First-principles data

gaseous Ti(C5Me5)H3⁺, doublet, rearranged, cation of: trihydrido(pentamethylcyclopentadienyl)titanium / ωB97X-D3(BJ) / Hirshfeld charge q(Ti): 0.50 e / integrated spin density on the Ti atom (Hirshfeld partitioning): 0.88